CoTaTe5 in Cmcm | r2SCAN+rVV10 | formation enthalpy: -0.26 eV/atom
rhombohedral InAu2RhBa6 in #146 | r2SCAN | number of 5s electrons per indium atom in filled states: 1.7 | band center ε_5s − E_F of occupied In states: -5.08 eV | number of 5p electrons per indium atom in filled states: 3.0 | band center ε_5p − E_F of occupied In states: -1.04 eV
YCo2GaC in Cmcm | r2SCAN | band center ε_4p − E_F of occupied Ga states: -2.88 eV | number of 2p electrons per carbon atom in filled states: 3.2 | band center ε_2p − E_F of occupied C states: -4.04 eV
monoclinic Pu2InCsCl8 in #10 | r2SCAN+rVV10 | density of states effective mass for electrons: 21 mₑ | 300 K effective density of conduction-band states N_C: 2.4e+21 per cm³ | E(next same-spin CB) − E(lowest CB): 0.16 eV | valence-band density-of-states effective mass: 28 mₑ | effective DOS N_v (T = 300 K): 3.7e+21 per cm³ | valence-band separation E_v1 − E_v2 within the VBM spin channel: 0.08 eV
MnRh3Zn2 in Cmmm | r2SCAN | average Bader volume of Mn: 10.0 Å^3 | average Bader volume of Rh: 16.5 Å^3 | average Bader volume of Zn: 10.6 Å^3
Sr2NiPt4Si3 in P-4m2 | r2SCAN | plasma energy: 3.45 eV | RMS Fermi velocity: 4.00 ×10⁵ m/s | ρλ: 18.0 ×10⁻¹⁶ Ω m² | minimum plasma energy ħω_p: 1.83 eV | largest principal plasma frequency: 4.02 eV | best-axis ρλ: 13.5 ×10⁻¹⁶ Ω m²
orthorhombic Ga3ZnNb12 in #47 | r2SCAN | unscreened Drude plasma frequency ħω_p: 3.90 eV | minimum unscreened plasma energy over polarizations: 3.77 eV | energy of the lowest-lying plasmon: 19.50 eV | −Re(ε)/Im(ε) at a wavelength of 633 nm: 0.12 | percentage of solar radiation absorbed by an opaque slab: 36 % | fraction of daylight transmitted by a 10-nm-thick film: 18 %
SrPd5In7 in Imm2 | r2SCAN | unscreened Drude plasma frequency ħω_p: 3.74 eV | minimum unscreened plasma energy over polarizations: 3.29 eV | energy of the lowest-lying plasmon: 11.67 eV | −Re(ε)/Im(ε) at a wavelength of 633 nm: 0.59 | percentage of solar radiation absorbed by an opaque slab: 34 % | fraction of daylight transmitted by a 10-nm-thick film: 30 %
tetragonal BiIn2Ca in #119 | r2SCAN+rVV10 | NN Ca–In separation: 3.34 Å | NN In–Bi separation: 3.34 Å
cubic BiAgCs2F6 in #225 | r2SCAN | cell volume per atom: 20.5 Å^3/atom
tetragonal RuScSb2 in #129 | r2SCAN | lightness (L*): 79 | a*: 1 | yellowness (b*): 2 | metric chroma C*_ab: 2
tetragonal Cu2BiRbF8 in #97 | HSE06 | calculated band gap: 4.72 eV
tetragonal Pa2BaCs2O7 in #139 | r2SCAN | number of 5f electrons per protactinium atom in filled states: 1.5 | occupied Pa 5f band center relative to the valence band maximum: -1.70 eV | number of 2p electrons per oxygen atom in filled states: 4.8 | occupied O 2p band center relative to the valence band maximum: -1.89 eV
rhombohedral Hf3CrSe8 in #166 | r2SCAN+rVV10 | unsigned on-site spin magnetic moment (Cr, w/ SOC): 2.83 μ_B
cubic SnF3 in #225 | r2SCAN | number of 5s electrons per tin atom in filled states: 1.2 | occupied Sn 5s band center relative to the valence band maximum: -3.85 eV | number of 5p electrons per tin atom in filled states: 0.6 | occupied Sn 5p band center relative to the valence band maximum: -5.10 eV | number of 2p electrons per fluorine atom in filled states: 5.6 | occupied F 2p band center relative to the valence band maximum: -3.89 eV
PdTh2Se4 in Fdd2 | r2SCAN+rVV10 | principal EFG component V_zz at the Th site: 8.63 ×10²¹ V/m² | asymmetry parameter of the electric field gradient at Th: 0.70 | modulus of the thorium nuclear quadrupole coupling e²Qq/h: 649 MHz | highest-frequency Th NQR line: 180 MHz
Sc3CoIn3Sn2 in P-62m | r2SCAN | number of 5p electrons per indium atom in filled states: 2.3 | band center ε_5p − E_F of occupied In states: -3.68 eV | number of 5s electrons per tin atom in filled states: 1.3 | band center ε_5s − E_F of occupied Sn states: -8.18 eV | number of 5p electrons per tin atom in filled states: 3.1 | band center ε_5p − E_F of occupied Sn states: -3.07 eV
monoclinic Pd2IrCa8 in #12 | r2SCAN | formation enthalpy: -0.35 eV/atom
tetragonal Mg2Rb3I2Br5 in #139 | r2SCAN+rVV10 | number of 4p electrons per rubidium atom in filled states: 6.0 | occupied Rb 4p band center relative to the valence band maximum: -9.45 eV | number of 5p electrons per iodine atom in filled states: 5.7 | occupied I 5p band center relative to the valence band maximum: -0.61 eV | number of 4p electrons per bromine atom in filled states: 5.8 | occupied Br 4p band center relative to the valence band maximum: -1.72 eV
C40 VSi2 | r2SCAN | J_s: 0.060 T | spin polarisation at the Fermi level: 16 %
monoclinic TiSr2S8O28 in #14 | r2SCAN | valence-band separation E_v1 − E_v2: 0.00 eV
rhombohedral CuPd3Ca2 in #166 | r2SCAN | average Bader volume of Ca: 13.5 Å^3 | average Bader volume of Pd: 22.1 Å^3 | average Bader volume of Cu: 15.9 Å^3
cubic AuEuSrSb in #216 | r2SCAN+rVV10 | calculated band gap: 0.13 eV
tetragonal Al2Ba2CsF11 in #139 | r2SCAN | number of 5p electrons per cesium atom in filled states: 6.0 | occupied Cs 5p band center relative to the valence band maximum: -3.66 eV | number of 5p electrons per barium atom in filled states: 5.9 | occupied Ba 5p band center relative to the valence band maximum: -8.38 eV | number of 3p electrons per aluminum atom in filled states: 0.5 | occupied Al 3p band center relative to the valence band maximum: -2.82 eV